| crystal | symmetry | method | calculated band gap [eV] | experimental value |
|---|---|---|---|---|
| trigonal potassium bismuth vanadium chloride (KBiVCl6) | P-31c | HSE06 hybrid DFT | 3.1 | - |
| monoclinic CuZnSi2O6 | C2/c | r2SCAN+U | 2.4 | - |
| monoclinic thallium gold chloride (TlAuCl3) | C2/m | HSE06 hybrid DFT | 1.7 | - |
| monoclinic magnesium iridium chloride (MgIrCl6) | C2 | HSE06 hybrid DFT | 0.7 | - |
| tetragonal yttrium nickel rhodium germanide (YNiRhGe2) | P4/nmm | HSE06 hybrid DFT | 0.0 | - |
| cubic intermetallic Pd7Pt | Fm-3m | HSE06 hybrid DFT | 0.0 | - |
| tetragonal Mg3GeTe4 | I-42m | HSE06 hybrid DFT | 1.5 | - |
| triclinic HgIn2Se3S | P1 | HSE06 hybrid DFT | 1.6 | - |
| Ti3TaC | C2/m | r2SCAN meta-GGA | 0.0 | - |
| monoclinic C11H12F2N4O3 | P21 | HSE06 hybrid DFT | 4.3 | - |
| tetragonal intermetallic Ca2Ni4GaSn3 | P-4m2 | r2SCAN meta-GGA | 0.0 | - |
| In4Bi3 | R-3 | r2SCAN+rVV10 | 0.0 | - |
| monoclinic C8H20I4N2Pb | P21/c | HSE06 hybrid DFT | 2.7 | - |
| hexagonal copper nickel oxide (CuNiO2) | P63/mmc | HSE06 hybrid DFT | 0.0 | CuNiO2 (phase not stated): band gap = 2.4 eV (sol-gel film on p-Si) |
| Rb2B10O14(OH)4·H2O | P-1 | HSE06 hybrid DFT | 7.7 | - |
| monoclinic europium zirconium fluoride (EuZrF7) | P21 | HSE06 hybrid DFT | 5.1 | - |
| monoclinic lithium yttrium silver telluride (LiY2AgTe4) | P2/m | r2SCAN+rVV10 | 1.1 | - |
| trigonal LiAgGeF6 | P-31c | HSE06 hybrid DFT | 4.6 | - |
| tetragonal intermetallic V2FeAl | I4/mmm | r2SCAN meta-GGA | 0.0 | - |
| monoclinic K2ZrCl4F2 | C2/m | HSE06 hybrid DFT | 5.0 | - |
| triclinic chromium titanium oxide (Cr7TiO12) | P1 | HSE06 hybrid DFT | 2.0 | - |
| trigonal intermetallic La3In2Ga | P-3m1 | r2SCAN meta-GGA | 0.0 | - |
| monoclinic Sn3Se2I2 | C2/m | HSE06 hybrid DFT | 0.9 | - |
| Ag3SnF8 | C222 | r2SCAN meta-GGA | 0.0 | - |